SrLaAuGa (space group No. 216), on the lattice of CaLaAuGa by DFT (PBEsol) → minimum optical phonon frequency ω_min at the Γ point (imaginary modes negative) 69.20 cm⁻¹
cubic antiperovskite Ca3AuN by DFT (PBEsol) → minimum optical phonon frequency ω_min at the Γ point (imaginary modes negative) 72.13 cm⁻¹
TiAuIn (space group No. 216) by PET-OMAD-S (machine-learned potential) → minimum optical phonon frequency ω_min at the Γ point (imaginary modes negative) 171.6 cm⁻¹
AlCu (space group No. 191), +2.4% uniaxial strain along [1-100] by EAM (force field) → minimum optical phonon frequency ω_min at the Γ point (imaginary modes negative) 87.01 cm⁻¹